Computed values

Compound	Space group	observed	Theory	Result
K2TaF7	Pnma, orthorhombic	K2TaF7 (P21/c): refractive index 1.418 (single crystal, at 589 nm, greatest principal value), refractive index 1.414 (single crystal, at 589 nm, least principal value)	r2SCAN shifted to the HSE06 gap	na(589 nm) 1.45; b-axis refractive index at 589 nm 1.47; refractive index at 589 nm for light polarized along c 1.47
Na3PtIn3O8	R-3m, rhombohedral	-	r2SCAN shifted to the HSE06 gap	ordinary refractive index at 589 nm 2.06; refractive index at 589 nm for light polarized along c 1.89
Rb2TlAlO4	I-4	-	r2SCAN shifted to the HSE06 gap	ordinary refractive index at 589 nm 1.89; refractive index at 589 nm for light polarized along c 1.83
K2SnCl2F4	I4/mmm, tetragonal	-	r2SCAN shifted to the HSE06 gap	ordinary refractive index at 589 nm 1.46; refractive index at 589 nm for light polarized along c 1.54
Fe5O3F7	C2, monoclinic	-	r2SCAN+U shifted to the HSE06 gap	b-axis refractive index at 589 nm 1.86; principal refractive index at 589 nm (27° from a) 2.01; principal refractive index at 589 nm (axis inclined 27° to c) 2.21
Cs3Au3As2	R-3m	-	r2SCAN+rVV10 shifted to the HSE06 gap	ordinary refractive index at 589 nm 3.35; refractive index at 589 nm for light polarized along c 3.14
MnH2Cl6	C2/c	-	r2SCAN+U+rVV10 shifted to the HSE06 gap	index of refraction at 589 nm approximately perpendicular to the bc-plane 2.20; b-axis refractive index at 589 nm 2.53; principal refractive index at 589 nm (axis inclined 4° to c) 2.63
C22H23ClN2O3	P1, triclinic	-	r2SCAN+rVV10 shifted to the HSE06 gap	principal refractive index at 589 nm (axis inclined 41° to c) 1.66; refractive index at 589 nm in a direction 42° from the b axis 1.77; principal refractive index at 589 nm (33° from a) 1.80
SrCeAg2Br8	P-1, triclinic	-	r2SCAN+rVV10 shifted to the HSE06 gap	principal refractive index at 589 nm (axis inclined 59° to c) 1.91; refractive index at 589 nm in a direction 22° from the b axis 2.10; principal refractive index at 589 nm (41° from a) 2.29
BaSnF6	Cmme, orthorhombic	-	r2SCAN shifted to the HSE06 gap	na(589 nm) 1.53; b-axis refractive index at 589 nm 1.54; refractive index at 589 nm for light polarized along c 1.53
CuZnSnO4	Imma, orthorhombic	-	r2SCAN shifted to the HSE06 gap	na(589 nm) 2.10; b-axis refractive index at 589 nm 2.10; refractive index at 589 nm for light polarized along c 1.99
CdNiF4	Cmmm, orthorhombic	-	r2SCAN+U shifted to the HSE06 gap	na(589 nm) 1.55; b-axis refractive index at 589 nm 1.54; refractive index at 589 nm for light polarized along c 1.57
Rb4LaNd3Se8	R-3m, rhombohedral	-	r2SCAN+rVV10 shifted to the HSE06 gap	ordinary refractive index at 589 nm 2.48; refractive index at 589 nm for light polarized along c 2.31
YOF	P21/c, monoclinic	YOF (orthorhombic): refractive index 1.76 (at 589 nm)	r2SCAN shifted to the HSE06 gap	refractive index along a* (λ = 589 nm) 1.70; refractive index at 589 nm for light polarized along c 1.76; b-axis refractive index at 589 nm 1.77
C18H10S2	P21/c	-	r2SCAN+rVV10 shifted to the HSE06 gap	b-axis refractive index at 589 nm 1.84; principal refractive index at 589 nm (24° from a) 2.20; principal refractive index at 589 nm (axis inclined 56° to c) 2.80
RbLiBi2Mo4O16	C2/c, monoclinic	-	r2SCAN shifted to the HSE06 gap	b-axis refractive index at 589 nm 2.25; principal refractive index at 589 nm (axis inclined 18° to c) 2.26; principal refractive index at 589 nm (21° from a) 2.32
Na5OsO6	C2/m, monoclinic	-	r2SCAN shifted to the HSE06 gap	b-axis refractive index at 589 nm 0.18; principal refractive index at 589 nm (6° from a) 1.62; refractive index at 589 nm nearly normal to the ab plane 2.25
Ca4Sb2S	I-42d, tetragonal	-	r2SCAN+rVV10 shifted to the HSE06 gap	ordinary refractive index at 589 nm 3.53; refractive index at 589 nm for light polarized along c 3.79
KCuSe	P63/mmc, hexagonal	-	r2SCAN shifted to the HSE06 gap	ordinary refractive index at 589 nm 2.72; refractive index at 589 nm for light polarized along c 2.10
Bi3OBr7	P3m1, trigonal	-	r2SCAN+rVV10 shifted to the HSE06 gap	ordinary refractive index at 589 nm 2.50; refractive index at 589 nm for light polarized along c 2.40
kolbeckite (ScPO4·2H2O)	-	refractive index 1.59 (kolbeckite, at 589 nm)	r2SCAN shifted to the HSE06 gap	refractive index along c* at a wavelength of 589 nm 1.58; b-axis refractive index at 589 nm 1.60; na(589 nm) 1.61
Li5AuO4	C2/m, monoclinic	-	r2SCAN shifted to the HSE06 gap	principal refractive index at 589 nm (39° from a) 1.72; b-axis refractive index at 589 nm 2.04; principal refractive index at 589 nm (axis inclined 51° to c) 2.09
HgTe	Pnma, orthorhombic	HgTe (F-43m): refractive index 3.7	r2SCAN+rVV10 shifted to the HSE06 gap	na(589 nm) 3.89; b-axis refractive index at 589 nm 4.51; refractive index at 589 nm for light polarized along c 4.09
RbSrSb	Pnma	-	r2SCAN+rVV10 shifted to the HSE06 gap	na(589 nm) 3.15; b-axis refractive index at 589 nm 3.01; refractive index at 589 nm for light polarized along c 3.02
UBr4Cl	P-1, triclinic	-	r2SCAN+rVV10 shifted to the HSE06 gap	principal refractive index at 589 nm (50° from a) 2.08; refractive index at 589 nm nearly normal to the ab plane 2.12; refractive index at 589 nm in a direction 25° from the b axis 2.14
K2AgP	Cmcm, orthorhombic	-	r2SCAN+rVV10 shifted to the HSE06 gap	na(589 nm) 2.54; b-axis refractive index at 589 nm 3.10; refractive index at 589 nm for light polarized along c 3.51
K2MnV4O12	P21/c, monoclinic	refractive index 1.988 (ronneburgite, single crystal, at 589 nm, greatest principal value), refractive index 1.925 (ronneburgite, single crystal, at 589 nm, least principal value)	r2SCAN+U shifted to the HSE06 gap	refractive index at 589 nm for light polarized along c 2.00; b-axis refractive index at 589 nm 2.06; refractive index along a* (λ = 589 nm) 2.10
C8H10O4	P21/c, monoclinic	-	r2SCAN+rVV10 shifted to the HSE06 gap	principal refractive index at 589 nm (40° from a) 1.61; principal refractive index at 589 nm (axis inclined 31° to c) 2.20; b-axis refractive index at 589 nm 2.21
KRhF6	R-3, rhombohedral	-	r2SCAN shifted to the HSE06 gap	ordinary refractive index at 589 nm 2.94; refractive index at 589 nm for light polarized along c 2.73
CsBePuSe3	P21/m, monoclinic	-	r2SCAN+rVV10 shifted to the HSE06 gap	principal refractive index at 589 nm (axis inclined 26° to c) 2.13; principal refractive index at 589 nm (46° from a) 2.44; b-axis refractive index at 589 nm 2.63
Li2CrTc3O8	R3m, rhombohedral	-	r2SCAN+U shifted to the HSE06 gap	ordinary refractive index at 589 nm 2.87; refractive index at 589 nm for light polarized along c 2.37
LiMnV(PO4)2F2	P1	-	r2SCAN+U shifted to the HSE06 gap	principal refractive index at 589 nm (axis inclined 54° to c) 1.73; refractive index at 589 nm in a direction 29° from the b axis 1.85; principal refractive index at 589 nm (axis inclined 36° to c) 2.02